Formula	Symmetry	Theory	Magnetization M [μB/atom]
anti-Ruddlesden-Popper Sr4Sb2O	I4/mmm	r2SCAN+rVV10	0.00
MgB4	Pnma	r2SCAN+rVV10	0.00